Calculated properties

| Compound | Space group | System | Method | Remark | Result | experimental value |
|---|---|---|---|---|---|---|
| SiZr2N | Immm | - | rMS-RPBEl | - | density of states within about 0.2 eV of the Fermi level 0.516 states/eV per atom; mean Fermi velocity 3.748 10⁵ m/s | - |
| Zr4SnC2Sb | P-6m2 | pressure: 6 GPa | r2SCAN | - | density of states within about 0.2 eV of the Fermi level 0.450 states/eV per atom | - |
| Ga2AlF6 | C2/m | - | PBEsol | - | density of states within about 0.2 eV of the Fermi level 0.092 states/eV per atom | - |
| Mo2IrO6 | P-3m1 | - | r2SCAN+SOC | not the ground state | density of states within about 0.2 eV of the Fermi level 0.179 states/eV per atom; largest spin moment on one atom 1.781 μB; largest orbital moment on one atom, in size 0.058 μB | - |
| Cr6GaGe | Pm-3 | +2.4% biaxial strain in the (001) plane, other dimensions held | PBEsol | - | density of states within about 0.2 eV of the Fermi level 0.803 states/eV per atom; energy relative to the unstrained cell 21.84 meV/atom; mean in-plane stress, positive in tension 12.56 GPa | - |
| plutonium diselenide | P4/nmm | +1.5% equibiaxial strain in (001), other strain components zero | PBEsol+SOC | - | density of states within about 0.2 eV of the Fermi level 2.026 states/eV per atom; largest spin moment on one atom 4.660 μB; largest orbital moment on one atom, in size 2.540 μB | - |
| HfNi5 | Cmmm | - | r2SCAN+rVV10 | - | density of states within about 0.2 eV of the Fermi level 1.008 states/eV per atom | - |
| RuOCl2 | Immm | pressure: 4 GPa | optB88-vdW | - | density of states within about 0.2 eV of the Fermi level 0.259 states/eV per atom; mean Fermi velocity 6.866 10⁵ m/s | - |
| BaPbAs | P21/m | - | r2SCAN | - | density of states within about 0.2 eV of the Fermi level 0.565 states/eV per atom | - |
| TaMoS2Se2 | - | 2D form, uniaxial ε = +4% along the shortest lattice translation | PBEsol | - | density of states within about 0.2 eV of the Fermi level 0.524 states/eV per atom; energy relative to the unstrained cell 15.72 meV/atom; uniaxial stress, positive in tension 3.831 N/m | - |
| YPdGa | P-62m | (0001) plane strained biaxially by -2.4% | r2SCAN-L | doubtful | density of states within about 0.2 eV of the Fermi level 0.695 states/eV per atom; energy relative to the unstrained cell 8.900 meV/atom | - |
| Mg3YLu2Pd2Au | Amm2 | - | LDA | - | density of states within about 0.2 eV of the Fermi level 0.770 states/eV per atom | - |
| tungsten diarsenide | C2/m | - | PBEsol | - | density of states within about 0.2 eV of the Fermi level 0.415 states/eV per atom | - |
| RuCu2 | Cmcm | - | r2SCAN | - | density of states within about 0.2 eV of the Fermi level 0.935 states/eV per atom; shear modulus (Hill average) 57.61 GPa; Young's modulus (Hill average) 157.4 GPa; Poisson's ratio (Hill average) 0.366; longitudinal speed of sound in a polycrystal 5.174 km/s; transverse speed of sound in a polycrystal 2.379 km/s | - |
| ZrPo | P63/mmc | +1.5% uniaxial strain along [1-100] | HSE06 | - | density of states within about 0.2 eV of the Fermi level 0.269 states/eV per atom; energy relative to the unstrained cell 1.070 meV/atom; uniaxial stress, positive in tension 1.077 GPa | - |
| iridium monosilicide | P21/c | (001) plane strained biaxially by +2.4% | r2SCAN | - | density of states within about 0.2 eV of the Fermi level 0.079 states/eV per atom; energy relative to the unstrained cell 18.40 meV/atom; mean in-plane stress, positive in tension 8.601 GPa | - |
| Nb4Al | Fmmm | +1.5% strain applied along the [001] axis | LDA (VWN) | - | density of states within about 0.2 eV of the Fermi level 1.006 states/eV per atom | - |
| TaRuCoCu | Pmmm | - | HISS | - | density of states within about 0.2 eV of the Fermi level 0.326 states/eV per atom; spin polarisation near the Fermi level 15.60 %; largest spin moment on one atom 1.844 μB | - |
| Ti2Co4AlIr | P4/mmm | - | optB86b-vdW | - | density of states within about 0.2 eV of the Fermi level 0.756 states/eV per atom | - |
| NbCr3C4 | Fmm2 | - | r2SCAN+rVV10 | - | density of states within about 0.2 eV of the Fermi level 0.409 states/eV per atom | - |
| LaZn2GeC | Cmcm | +1.6% equibiaxial strain in (001), other strain components zero | r2SCAN | - | density of states within about 0.2 eV of the Fermi level 0.411 states/eV per atom; energy relative to the unstrained cell 5.794 meV/atom; mean in-plane stress, positive in tension 3.148 GPa | - |
| corundum-type vanadium sesquioxide | - | +3% strain applied along the [11-20] axis | TM | - | density of states within about 0.2 eV of the Fermi level 0.545 states/eV per atom; spin polarisation near the Fermi level 96.45 %; largest spin moment on one atom 1.862 μB | unstrained V2O3 (R-3c): ordered moment 1.2 μB (for V) |
| TaNbPdSe6 | Cm | fixed TaNbPdS6 cell | HSE06 | - | density of states within about 0.2 eV of the Fermi level 0.121 states/eV per atom | - |
| ScPdAs2 | P4/nmm | - | HISS | - | density of states within about 0.2 eV of the Fermi level 0.511 states/eV per atom | - |
| RhCuAl2 | P4/mmm | - | r2SCAN | - | density of states within about 0.2 eV of the Fermi level 0.277 states/eV per atom; mean Fermi velocity 7.619 10⁵ m/s | - |
| SrPdSb | P63/mmc | - | HSE06 | - | density of states within about 0.2 eV of the Fermi level 0.445 states/eV per atom | - |
| famatinite Cu3SbS4 | - | - | mBEEF | - | density of states within about 0.2 eV of the Fermi level 0.154 states/eV per atom | - |
| RuCu4Au4 | I4/mmm | - | HSE06 | - | density of states within about 0.2 eV of the Fermi level 0.376 states/eV per atom; spin polarisation near the Fermi level -47.75 %; largest spin moment on one atom 1.939 μB | - |
| Au3Cu4In2 | C2/m | - | AM05 | - | density of states within about 0.2 eV of the Fermi level 0.288 states/eV per atom | - |
| Ga3B2N4Sb | Cm | - | PBEsol | - | density of states within about 0.2 eV of the Fermi level 0.120 states/eV per atom | - |
| Cu2RhAl3 | P4/mmm | - | HSE06 | - | density of states within about 0.2 eV of the Fermi level 0.262 states/eV per atom | - |
| ZrSnPtSe6 | P3m1 | (0001) plane strained biaxially by +2% | rVV10 | - | density of states within about 0.2 eV of the Fermi level 0.169 states/eV per atom; energy relative to the unstrained cell 7.483 meV/atom; mean in-plane stress, positive in tension 2.345 GPa | - |